Computed values

rhombohedral ZnMg3O4 [R-3m, No. 166] by GGA-PBE -> lattice constant a 3.024 Å, lattice constant c 29.56 Å
tetragonal In5AgSe8 [P-42m, No. 111], Pb substitutional on In (PbIn) (site 2 of 2), 1 in every 10 substituted by GGA-PBEsol -> lattice constant a 5.761 Å, lattice constant c 11.81 Å, mean distance from the doped site to its 4 nearest neighbours 2.847 Å, change in volume per atom 0.500 %
rhombohedral antimony(III) sulfide (Sb2S3) [R-3m, No. 166], two-dimensional (2D) nanosheet, 3 layers thick by HSE06@PBE -> computed band gap 0.7 eV [experimental value: bulk Sb2S3 (Pnma): band gap = 1.62 eV]
trigonal ZnCuMgO3 [P3m1, No. 156] by r²SCAN -> net moment 0.2 μB per atom